Q: What does transition-state theory on r2SCAN+rVV10 give for the reaction [C4H4N]* + MoCl5 → Cl* + [C4H4N]MoCl4 at a full inhibitor layer of pyrrole (bound by pyrrole + OH* → C4H4N* + H2O; 2.7 per nm²), less one molecule per cell, on amorphous Al2O3 with 7.2 OH per nm² (1.11 nm² cell, gas at 10 Pa) (remark: not checked against measurements; from a constrained structure, not a true saddle; in the adsorbed product the ligand only bridges to the surface; one patch of a glass that a learned potential made; the slab has a lower form; with estimated vibrations)?
A: The log10 of the net rate per site in s⁻¹ at 250 °C, ignoring competing reactions is 3.1, the log10 of the net rate per site in s⁻¹ at 400 °C, ignoring competing reactions is 4.1 and the log10 of the net rate per site in s⁻¹ at 550 °C, ignoring competing reactions is 4.0.

Q: What does HSE06 on r2SCAN geometries give for an In atom (neighbours O at 2.07, 2.10, 2.11, 2.14 and 2.23 Å; nearest metal Ga at 2.93 Å; 2.28 Å from the defect) at an O vacancy (charge +1; the missing O was bonded to 3 In; nearest metals In at 2.1 Å, In at 2.2 Å, In at 2.3 Å, Zn at 2.9 Å and Ga at 3.4 Å) in amorphous InGaZnO4 (cooled at 3 K/ps) (remark: a learned potential made the glass; this form is never the stable one in HSE06)?
A: The s-channel spin population in the atom's projector augmented-wave sphere is 0.008 electrons, the p component of the local spin magnetization in the PAW sphere is 0.009 electrons and the d-orbital spin population in the atom's PAW sphere is 0.004 electrons.

Task: estimate the optB88-vdW//r2SCAN+rVV10 result for the reaction Ta(NMe2)5 → C10H29N5Ta* + H* (by C-H scission; Ta(NMe2)5 = pentakis(dimethylamido)tantalum) at a full inhibitor layer of acetylacetone (enol) (bound by Hacac → C5H7O2* + ½ H2; 2.7 per nm²) on Cu(111) (clean surface) (slab cell with a surface area of 1.48 nm²) (remark: not checked against measurements; a product has no bond to the surface, and might desorb; the inhibitors move aside, over an unknown barrier).
Answer: reaction energy to the adsorbed products, relative to the separated reactants -0.18 eV

Q: What does r2SCAN+rVV10 give for SiMe2(NMe2)2 adsorbed on AlN(0001), with NH2 on three in four of the top Al atoms and NH3 on the rest (coverage 1.00 × 10¹⁴ cm⁻², molecular state) (remark: the slab has an unscreened polarization field)?
A: The shortest nonbonded H···N distance between adsorbate H and surface N is 2.61 Å, the largest Si-N bond length change, adsorbed minus free molecule is 0.034 Å, the largest C-N bond length change, adsorbed minus free molecule is 0.015 Å and the largest C-H bond length change, adsorbed minus free molecule is 0.013 Å.